HSEsol gives ZrFeRhGa (F-43m) (+0.75% biaxial strain in the (001) plane) (remark: without LO-TO splitting) a highest optical phonon frequency at Γ of 257 cm⁻¹. LDA predicts that FeCo2Pb (Fm-3m) (remark: without LO-TO splitting) has a highest optical phonon frequency at Γ of 210 cm⁻¹. PBEsol gives V₆AlGe (#38) (remark: without LO-TO splitting) a highest optical phonon frequency at Γ of 413 cm⁻¹. r2SCAN+D3(BJ) gives Bi₂InO₄F (#12) (remark: without LO-TO splitting) a highest optical phonon frequency at Γ of 523 cm⁻¹. HSE06 gives YZnGa₅ (#123) (remark: without LO-TO splitting) a highest optical phonon frequency at Γ of 219 cm⁻¹. LDA gives MgYAuAg (F-43m) (remark: without LO-TO splitting) a highest optical phonon frequency at Γ of 219 cm⁻¹. HSE12s predicts that Pd₃Mg (#139) (remark: without LO-TO splitting) has a highest optical phonon frequency at Γ of 241 cm⁻¹. HSE06 predicts that Rb2CaMgF6 (Fm-3m) (at 4.5 GPa) (remark: without LO-TO splitting) has a highest optical phonon frequency at Γ of 513 cm⁻¹. WC gives CsSn2F5 (I4/mmm) (remark: without LO-TO splitting) a highest optical phonon frequency at Γ of 268 cm⁻¹. HSE12 gives Hf₂CSi (#194) (remark: without LO-TO splitting) a highest optical phonon frequency at Γ of 605 cm⁻¹. PBEsol predicts that LaTe₂ (lanthanum ditelluride) (#12) (remark: without LO-TO splitting) has a highest optical phonon frequency at Γ of 150 cm⁻¹. PBEsol gives BeO (beryllium oxide) (#176) (under 3 GPa pressure) (remark: without LO-TO splitting) a highest optical phonon frequency at Γ of 1065 cm⁻¹. In experiments on BeO (bromellite, P63mc) at ambient pressure, the highest zone-centre phonon is 1097 cm⁻¹ (Raman).